Simulation summary

formula; symmetry; system; functional; distance between the In-O neighbours that the load stretches most (at 17.5% shear strain) [Å]; distance between the In-O neighbours that the load stretches most (at 21% shear strain) [Å]; distance between the In-O neighbours that the load stretches most (at 22.8% shear strain) [Å]; distance between the In-O neighbours that the load stretches most (at 24.5% shear strain) [Å]; distance between the In-O neighbours that the load stretches most (at 28% shear strain) [Å]
indium oxide; #206; bixbyite-type structure, in shear on (011) along [100], other stresses relaxed; r²SCAN; 2.525; 2.670; 2.776; 2.900; 3.216